LDA (VWN) predicts that Tl₂ZrBr₆ (space group R-3) has a computed band gap of 2.4 eV. HSE gives Sc₃CuAl₃Si₂ (space group P-62m) a computed band gap of 0.0 eV. DD-r²SCANH gives ZnS (space group P3m1) (remark: doubtful: the k-mesh, or the interpolation on it, may be too coarse) a computed band gap of 3.8 eV. Measurements on ZnS (phase not stated) find a band gap of 3.6 eV (300 K). HSE06+D3(BJ) predicts that TiSnPtS₆ (space group P3m1) has a computed band gap of 0.8 eV. M05-2X gives CsNaAg₂Se₂ (space group P-3m1) a computed band gap of 3.6 eV. r²SCAN+rVV10 gives Au (space group Fm-3m) (+3% equibiaxial strain in (111)) a computed band gap of 0.0 eV. Experiment gives unstrained Au (Fm-3m) a band gap of 0 eV (a metal, no gap). vdW-DF2 predicts that Ta3PdZn2 (space group P4/mmm) has a computed band gap of 0.0 eV. rSCAN predicts that SrCaO₄ (space group C2) (+1.5% equibiaxial strain in (001)) has a computed band gap of 3.4 eV. HSE06+D3(BJ) gives ZrTiS₄ (space group P2/m) a computed band gap of 0.7 eV. GGA-PBEsol gives NaLi₂AsBr₆ (space group R-3) a computed band gap of 3.1 eV. SG4 predicts that Ge5Si3 (space group Cm) has a computed band gap of 0.4 eV. GGA-PBEsol predicts that RbK₂ScCl₆ (space group R-3) (ε_[11-20] = +1.5%, uniaxial) has a computed band gap of 4.2 eV. r²SCAN+SOC gives rhombohedral LaFeO3 (space group R-3c) a computed band gap of 0.0 eV. HSE gives ScMoCr₄ (space group F-43m) a computed band gap of 0.0 eV. DD-RSH-CAM gives BaCdOPo (space group P63mc) (+2.25% biaxial strain in the (10-10) plane) (remark: doubtful: the k-mesh, or the interpolation on it, may be too coarse) a computed band gap of 1.3 eV. vdW-DF-C09 gives SrMnF₆ (space group R-3m) a computed band gap of 2.1 eV. HSE predicts that MgInAlO4 (space group Imma) has a computed band gap of 4.4 eV. GGA-PBEsol predicts that NbNi (space group P4/mmm) (on the lattice of NbPt) has a computed band gap of 0.0 eV. HSE gives HfTiNi₂Ge₄ (space group P4mm) a computed band gap of 0.0 eV. LDA predicts that Na₄OBrI (space group I4mm) has a computed band gap of 2.1 eV. HSE gives Zn₅STe₄ (space group R3m) (applied [11-20]–[0001] shear of +1.12%) a computed band gap of 1.5 eV. r²SCAN gives BaSr₇Si₁₆ (space group Pm) a computed band gap of 0.7 eV. revTPSS predicts that ScLa (space group P4/nmm) has a computed band gap of 0.0 eV. TASK predicts that ZnLu₂O₄ (space group Fd-3m) has a computed band gap of 3.9 eV. HSE predicts that Zr₄PdAg₃ (space group P4/mmm) has a computed band gap of 0.0 eV. r²SCAN gives Y₂RuNiZn (space group Imm2) (+2% (001) biaxial strain, out-of-plane dimension fixed) a computed band gap of 0.0 eV. HISS predicts that Gd₅ScTeO₁₂ (space group P1) has a computed band gap of 5.7 eV. GGA-PBEsol gives Sr2SbAs5 (space group Cm) a computed band gap of 0.0 eV. DD-PBE0 gives Zr₄N₄At₃Br (space group Fmm2) a computed band gap of 1.8 eV. SG4 predicts that CsPbBr₃ (space group I4/mcm) has a computed band gap of 1.7 eV. HISS predicts that Fe₂Si (space group P-3m1) (+1% equibiaxial strain in (0001)) has a computed band gap of 0.0 eV. HSE predicts that In₂GaAsP₂ (space group Imm2) has a computed band gap of 1.3 eV.